formula	space group	system	theory	remark	result
Zn2SSe	P63mc	(10-10) surface, 6.7 Å film	PBE0@PBE	-	computed minimum direct band gap 3.613 eV
tetragonal LiBaGaP<sub>2</sub>(100)	I-4m2, tetragonal	7.9 Å film	DFT-PBEsol	-	surface energy per unit area 0.78 J/m2
wurtzite magnesium telluride(10-10)	-	7.9 Å film	DFT-PBEsol	-	surface energy per unit area 0.32 J/m2
rhombohedral ordered Mg<sub>0.8</sub>Zn<sub>0.2</sub>O	R-3m, rhombohedral	neutral magnesium monovacancy (V<sub>Mg</sub>) (site 1 of 2), 40-atom cell, from the pure elements	DFT (LDA)	doubtful: it includes the strain energy of another functional's geometry	defect formation enthalpy ΔH<sub>f</sub> 9.06 eV
trigonal Ti<sub>3</sub>SnS<sub>8</sub>	P-3m1, trigonal	2D form, 2 layers	r2SCAN+rVV10	-	electron affinity 6.37 eV
orthorhombic Ga<sub>2</sub>AlAsSb<sub>2</sub>	Imm2, orthorhombic	neutral antimony on the arsenic site (Sb<sub>As</sub>), 30-atom cell, from the pure elements	DFT-PBE	-	defect formation enthalpy ΔH<sub>f</sub> 0.37 eV
trigonal Ta<sub>6</sub>C<sub>2</sub>N	P312, trigonal	neutral carbon monovacancy (V<sub>C</sub>) (site 2 of 2), 27-atom cell	SCAN	-	mean density of states in a window of roughly ±0.4 eV centred on E<sub>F</sub> 0.348 states/eV per atom
cubic strontium titanate	-	tantalum-on-titanium substitution (Ta<sub>Ti</sub>), 1 in 7	DFT-PBEsol	-	unit-cell edge length a 3.913 Å; average distance from the dopant site to its 6 nearest neighbors 1.970 Å; ΔV/V (per-atom volumes) 1.621 %
tetragonal ScAu<sub>2</sub>(100)	I4/mmm, tetragonal	8.8 Å film	DFT-PBEsol	-	surface energy per unit area 1.80 J/m2
cubic manganese(110)	Fm-3m, cubic	13.5 Å film	DFT-PBEsol	doubtful	surface energy per unit area 3.40 J/m2
phenacite-type germanium nitride(0001)	-	6.2 Å film	PBE+D3	-	ionization potential (IP) 6.15 eV
orthorhombic Ga<sub>2</sub>AlNAs<sub>2</sub>(010)	Imm2, orthorhombic	5.7 Å film	DFT-PBE	-	computed band gap 0.00 eV
WMoTe4	Pmn21	-	PBE+D3(BJ)	-	formation energy from the elements -0.18 eV atom⁻¹
orthorhombic SnSSe	Pmn2<sub>1</sub>, orthorhombic	2D form, 1 layer	PBE+D3(BJ)	-	harmonic mean of the directional hole effective masses 0.495 mₑ
hexagonal Na<sub>6</sub>ZnS<sub>4</sub>	P6<sub>3</sub>mc, hexagonal	-	PET-OMat-S (machine-learned potential)	-	cell volume per atom 22.0 Å³/atom
WMoO6	P21/m	N substituting for O (site 6 of 6), 8.33% N	B3LYP	-	net magnetic moment of the simulation cell (spin only) 1 μB; largest local magnetic moment (spin contribution) 0.598 μB